Task: estimate the DFT (r2SCAN) result for the Mo-doped Σ27(115)[1-10] STGB in fcc Cu (substitutional at the most open Cu site, one solute per 1.00 nm²) (remark: this method missed its lab check).
Answer: ΔE_seg (bulk Cu substitutional reference, negative = exothermic segregation) -0.46 eV